Simulation summary

Compound, Space group, Case, Theory, Remark, Result, measured
H3OBr, R3m, -, r2SCAN+D3(BJ), -, cell volume per atom 12.9 A^3/atom, -
La2Ir4ZnGe3, P-4m2, "neutral nitrogen in an interstitial position, 30-atom cell", DFT-PBEsol, -, mean density of states in a window of roughly ±0.4 eV centred on EF 0.497 states/eV per atom, -
Sb3AsS6, -, "selenium incorporated on the sulfur sublattice (site 4 of 6) in a sheet, 1 in 18", DFT (LDA), doubtful, ionization potential (IP) 5.49 eV, -
Pb6Te3SeBr4, P1, -, DFT (r2SCAN), -, mean interatomic distance between selenium and its 5 nearest neighbouring atoms 3.054 Å, -
Sc8GeAs5, I-4, "yttrium incorporated on the scandium sublattice (site 2 of 2), 1 in 16", PET-MAD-S 1.6 (machine-learned potential), -, substitutional energy -0.01 eV, -
Ni3Ge, -, "(100) film, about 9 Å thick", hybrid DFT (HSE06), -, mean density of states in a window of roughly ±0.2 eV centred on EF 0.383 states/eV per atom, -
TiTaB3 (001) surface, Cmcm, 10.7 Å film, hybrid DFT (HSE06), doubtful: it includes the strain energy of another functional's geometry, surface energy σ 4.00 J/m², -
Sr2GaTaO6 (strontium gallium tantalate), Fm-3m, "sulfur incorporated on the oxygen sublattice, 1 in 18", r2SCAN+rVV10, doubtful: the cell's symmetry or starting geometry may have kept it from a lower structure, substitutional energy 4.40 eV, -
Zr6Mo3W, Amm2, -, hybrid DFT (HSE06), doubtful: it includes the strain energy of another functional's geometry, formation energy referenced to the I4/mmm phases of Zr3W2 and Zr3Mo2 -0.497 meV atom⁻¹, -
Nb4Ir3Rh, Pmmm, "neutral boron in an interstitial position, 32-atom cell, from the pure elements", hybrid DFT (HSE06), doubtful: it includes the strain energy of another functional's geometry, defect formation energy -0.34 eV, -
CrAl7, Fm-3m, "neutral antisite chromium on the aluminum sublattice (next to 12 Al), 32-atom cell", PBEsol+DMFT, -, largest paramagnetic-state d-shell local moment at long times 3.174 Bohr magnetons; maximum short-time (τ = 0) d-shell moment 3.481 Bohr magnetons, -
UAsTe, P4/nmm, -, PBEsol+SOC, -, computed band gap Eg 0.00 eV, "UAsTe (UGeTe type, I4/mmm): band gap 0 eV (metallic, no gap)"
perovskite SrHfS3, Pnma, -, SCAN+rVV10, -, computed widest band gap in the vicinity of the Fermi level 1.780 eV; computed E_LUMO − E_HOMO 1.780 eV, -
W3MoSe4Te4, P-6m2, "tantalum incorporated on the molybdenum sublattice, 1 in 4", hybrid DFT (HSE06), -, computed E_LUMO − E_HOMO 0.000 eV, -
Pd3In4, C2/m, -, DFT (r2SCAN), -, b-axis length 4.219 Å; length of lattice vector c 10.10 Å; density 8.736 g/cm³; average nearest-neighbor distance 2.725 Å; mean interatomic distance between indium and its 6 nearest neighbouring atoms 2.817 Å, -
CdZnS2, Pmm2, "neutral oxygen in an interstitial position, 24-atom cell, from the pure elements", DFT (r2SCAN), -, defect formation energy 0.02 eV, -
Fe6PdNi5 (010) surface, Cmmm, 10.6 Å film, DFT-PBEsol, -, net spin moment 1.63 Bohr magnetons per atom, -
α-nickel molybdate, C2/m, "chromium incorporated on the nickel sublattice (site 2 of 2), 1 in 4", DFT (r2SCAN), -, computed widest band gap in the vicinity of the Fermi level 1.764 eV; computed E_LUMO − E_HOMO 0.000 eV, undoped NiMoO4 (C2/m): band gap 2.2 eV
YTaGe, I4/mmm, "neutral interstitial tantalum, 30-atom cell, from the pure elements", hybrid DFT (HSE06), doubtful: it includes the strain energy of another functional's geometry, defect formation energy 4.65 eV, -
rock-salt indium(III) phosphide, Fm-3m, "iridium incorporated on the indium sublattice, 25% Ir", HSEsol, -, mean density of states in a window of roughly ±0.4 eV centred on EF 0.267 states/eV per atom, -
Cd2Zn3S5, C2, -, Stillinger-Weber (force field), -, cell volume per atom 21.7 A^3/atom, -
MgAuIn, -, "thin film exposing the (110) face, about 9 Å thick", DFT-PBEsol, -, unit-cell parameter a 4.543 Å; b-axis length 6.425 Å; average nearest-neighbor distance 2.730 Å; vertical height h between the lowest and highest atoms 7.023 Å, -
MgHfIr2, P4/mmm, "cadmium incorporated on the magnesium sublattice, 1 in 8", DFT (r2SCAN), -, computed E_LUMO − E_HOMO 0.000 eV, -
InSn2, -, "(001) film, about 7 Å thick", PBEsol+SOC, doubtful, mean density of states in a window of roughly ±0.2 eV centred on EF 0.705 states/eV per atom, -